DFT results

r2SCAN gives In5Zr4(411) (I4/mmm, No. 139) a surface energy of 1.30 J/m2. r2SCAN+rVV10 predicts that Mn2CdCl6(11-23) (P-31m, No. 162) has a surface energy of 0.26 J/m2.